When an O atom (in a molecule with no bond to the surface; bonded to C; accepting 2 H bonds from O) of intact adsorbed HCOOH on a-SiO2 with OH coverage of 4.1 nm⁻² (coverage 0.69 per nm²) is calculated with r2SCAN+rVV10 (remark: one small patch, and a learned potential made the glass; the surface is metastable, as it has a lower form), the bonded O–C distance is 1.22 Å, the shortest H···acceptor distance among hydrogen bonds accepted from O is 1.72 Å and the z coordinate relative to the highest non-hydrogen atom of the slab without adsorbate is -0.2 Å.

We ran r2SCAN+rVV10 on an O atom (bonded to C and Si, and to Hf of the surface; one of 2 alike) of intact adsorbed Si(OEt)4 on a-HfO2 with OH coverage of 6.7 nm⁻² (coverage 0.84 per nm²) (remark: one small patch, and a learned potential made the glass; a bond of the surface opens) and found that its bonded O–C distance is 1.45 Å, its bonded O–Si distance is 1.72 Å, its O–Hf bond length to the surface is 2.33 Å and its z coordinate relative to the highest non-hydrogen atom of the slab without adsorbate is -0.3 Å.